First-principles data

## monoclinic La2BiH3 (C2/m, no. 12)
HSE results
net magnetization: 0.00 μB/atom

## orthorhombic La3Pt2Sn3 (Cmcm, no. 63)
r²SCAN results
net magnetization: 0.00 μB/atom